We ran scalar-relativistic r2SCAN on an isolated pair of neutral Cl and Rb atoms (lowest electronic state found, positive if the Rb end is positive) and found that its permanent dipole moment (PDM) at R = 1.8 Å is 3.25 D, its permanent dipole moment (PDM) at R = 2 Å is 5.18 D and its permanent dipole moment (PDM) at R = 2.2 Å is 6.72 D. We ran scalar-relativistic r2SCAN on a two-atom system of uncharged Co and Xe in free space (for the lowest state found, signed by the polarity of the xenon end) and found that its permanent dipole moment (PDM) at R = 0.7 Å is -0.84 D, its permanent dipole moment (PDM) at R = 0.8 Å is 0.33 D, its permanent dipole moment (PDM) at R = 0.9 Å is 1.15 D, its permanent dipole moment (PDM) at R = 1 Å is 1.26 D, its permanent dipole moment (PDM) at R = 1.1 Å is 0.42 D and its permanent dipole moment (PDM) at R = 1.2 Å is -0.18 D.